Computed values

r²SCAN on r²SCAN+rVV10 geometries predicts that intact adsorbed Si2H6 on Mo(110) with one threefold-site O atom per two top-layer Mo atoms (2×1 periodicity) (surface concentration Γ = 0.89 nm⁻²) (remark: partly dissociated, with a bond stretched by over 18%) has a work function with the adsorbate of 5.07 eV.
RPBE//rev-vdW-DF2 gives CH3CH2CH2CH2* → CH3CH2CH2CH* + H* on Al/Ir-terminated IrAl(110) (remark: not checked against measurements) a reaction energy (each species adsorbed separately) of -0.02 eV.
ωB97M-V//ωB97X-D3(BJ) gives gaseous SiMe2(NCO) (name: (isocyanato)dimethylsilicon) (remark: not checked against measurements) a vertical ionization energy of 7.54 eV, an adiabatic ionization energy of 6.37 eV, a vertical electron affinity of 0.84 eV, an adiabatic electron affinity of 1.59 eV and an anion vertical detachment energy of 2.23 eV.
HSE06 on r²SCAN geometries predicts that an H atom (neighbours Ga at 1.57 Å (which has 3 O); nearest O at 2.65 and 2.75 Å) at an O vacancy holding two H (charge 0; as two H on metals; the missing O was bonded to 3 Ga; nearest metals Ga at 1.6 Å, Ga at 2.2 Å, Ga at 3.1 Å, Zn at 3.2 Å and Ga at 3.3 Å) in amorphous Ga-Zn oxide (Ga:Zn = 2:1) (remark: such values missed their lab check, which had only other elements; a learned potential made the glass) has a quadrupole coupling C_Q of ²H of 0.071 MHz and a field-gradient asymmetry η of 0.08.
HSE06 hybrid DFT gives TaFeP (Pnma) (r2SCAN structure, axes b < a < c) a product ρλ of resistivity and mean free path (constant mean free path, along a) of 52.7 ×10⁻¹⁶ Ω m², a product ρλ of resistivity and mean free path (constant mean free path, along b) of 29.9 ×10⁻¹⁶ Ω m², a product ρλ of resistivity and mean free path (constant mean free path, along c) of 37.3 ×10⁻¹⁶ Ω m² and a product ρλ of resistivity and mean free path (constant mean free path, from the conductivity's mean over directions) of 37.9 ×10⁻¹⁶ Ω m².
r²SCAN+rVV10 gives NH/anatase-TiO2(101), clean surface (0.86 intact molecules per nm²) (remark: a bond of the surface opens) a net Bader charge on the adsorbate of -0.28 e, a vacuum level shift on adsorption of 0.07 eV and a magnitude of the adsorbate's Hirshfeld spin moment of 0.00 μB.
r2SCAN meta-GGA gives the O interstitial (O_i) in Nb (columbium) (#229) (energetically preferred site, O with 6 neighboring Nb) a shortest O-Nb distance of 2.07 Å and a distance of O from the nearest ideal Nb site of 1.66 Å.
detailed balance with unit sticking on r²SCAN+rVV10//rev-vdW-DF2 gives cyclo[CH2CH2CH2CH2CH2] adsorbed on Al-terminated γ-TiAl(110) (remark: the same calculation in rev-vdW-DF2 missed its lab check on binding energies; the slab's lower magnetic state isn't used) a log10 of the desorption rate constant in s⁻¹ (200 °C) of 12.2, a log10 of the desorption rate constant in s⁻¹ (300 °C) of 12.7 and a log10 of the desorption rate constant in s⁻¹ (400 °C) of 13.0.
HSE06+rVV10 on r²SCAN+rVV10 geometries predicts that single Li atom on unsupported 1H-phase MoS2 monolayer with a pore left by removing one Mo and its full shell of six S (remark: not checked against measurements; the empty opening is metastable; leaving the opening costs more; this method shows no barrier at that structure) has a barrier to pass through the sheet from where it lands of -0.07 eV.
harmonic transition-state theory on rev-vdW-DF2 gives the reaction cyclo[C(CHCH)CCHCHCH]* → cyclo[C(CCH)CCHCHCH]* + H* on Ir(211) (remark: this method missed its lab check on barriers) a log10 of the forward rate constant in s⁻¹ (200 °C) of 7.4, a log10 of the forward rate constant in s⁻¹ (300 °C) of 8.4, a log10 of the forward rate constant in s⁻¹ (400 °C) of 9.2 and a log10 of the backward rate constant in s⁻¹ (300 °C, per site at unit coverages) of 4.3.
r2SCAN meta-GGA gives Ti2Rh6B (#225) (crystal structure from r2SCAN) a ballistic conductance per area (across the (001) plane) of 0.680 ×10¹⁵ S/m², a ballistic conductance per area (across the (110) plane) of 0.676 ×10¹⁵ S/m² and a ballistic conductance per area (across the (111) plane) of 0.701 ×10¹⁵ S/m².
PBEsol ΔSCF on r²SCAN+rVV10 geometries gives a C atom (in C5H5; bonded to H and 2 C; one of 3 alike) of the adsorbed product of the step RuCp2 → Ru(C5H5)* + C5H5* on pristine TiN (100) facet (surface concentration Γ = 0.86 nm⁻²) (remark: its lab check passed, but had no case like this; the product may have lower forms) a core-level C 1s binding energy (from the Fermi level, calibrated to one measured line) of 284.48 eV.
scalar-relativistic CCSD(T) gives a pair of neutral Mo and La atoms in vacuum (vs. E_cm, classical scattering on the repulsive part of V(r), lowest state found) (remark: not checked against measurements) a momentum-transfer cross section (at 100 eV) of 5.26 Å².
transition-state theory on r²SCAN+rVV10 gives the reaction Ru(dmbd)(CO)2* + H2 → Ru(dmbd)(CO)(H2)* + CO (with the co-reactant's H-H bond parted) on amorphous Si3N4 with 4.3 NH2 and 4.3 NH per nm², carrying the product of Ru(dmbd)(CO)3 → Ru(dmbd)(CO)2* + CO (in-plane cell area 1.16 nm², pressure of the gas 10 Pa) (remark: not checked against measurements; its edge-sharing tetrahedra may be unusually reactive; one patch of a glass that a learned potential made; the ligand could probably leave far faster unaided; the slab has a lower form; with estimated vibrations) a log10 of the prefactor of the reaction from the adsorbed state in s⁻¹ (250 °C) of 10.7 and a log10 of the rate constant of the reaction from the adsorbed state in s⁻¹ (250 °C) of -9.6.
rev-vdW-DF2//r²SCAN+rVV10 gives the reaction O(surface) + F2(g) → 2 F(surface) + 1/2 O2(g) on rearranged F-bearing amorphous HfO2 surface in which 0.8 O atoms per nm² have each been replaced by 2 F (1.20 nm² surface cell) (remark: not checked against measurements; one patch of a glass that a learned potential made) a mean reaction energy (from zero up to this coverage) of -4.29 eV.
HSE06 + one-dimensional multiphonon theory predicts that vanadium (V, which isn't a vacancy) on In's site in bixbyite In2O3 (Ia-3) (on the In site with 6 O neighbours at a mean 2.19 Å, net spin 1 μB at charge +1 and 2 μB at charge 0) (remark: the carrier changes its orbital on the way; the host also self-traps holes; from an extrapolated curve; other routes probably dominate; such values missed their lab check badly, and real capture can be far faster) has a direct multiphonon capture cross-section at 300 K (hole capture at charge 0) of 1.1e-20 cm², a direct multiphonon capture cross-section at 150 K (hole capture at charge 0) of 3.2e-21 cm², a direct multiphonon capture cross-section at 450 K (hole capture at charge 0) of 4.4e-20 cm², a direct multiphonon capture coefficient at 300 K (hole capture at charge 0) of 5.8e-14 cm³/s and an activation energy of the capture cross-section near 300 K (hole capture at charge 0) of 0.08 eV.